Computed values

At the LC-ωPBE level, an As_2O≡Ga• centre near the interface of Al2O3 on cation-terminated In0.5Ga0.5As(001) (0.5 Å into the In0.5Ga0.5As from interface 1, the upper cation-terminated (001) face of In0.5Ga0.5As against Al2O3, total charge 0, reaction: among the atoms of Ga• + HCl, a step that breaks As-In, In-O, O-Al and Cl-H and forms In-O, In-Cl, Ga-H and Al-O) (remark: one path at one site in one model; a more direct path may be much lower; the reactants have a lower arrangement; not checked against measurements) shows a forward energy barrier of 0.35 eV. According to RPBE, an intact C-O bond near the SiO2/4H-SiC interface on the (1-100) face (0.4 Å into the amorphous SiO2 from interface 1, total charge 0, reaction: C-O + H2O → C-OH + H-O) (remark: one path at one site in one model; may include a change elsewhere in the stack; the reactants have a lower arrangement; not checked against measurements) has a forward energy barrier of 1.71 eV.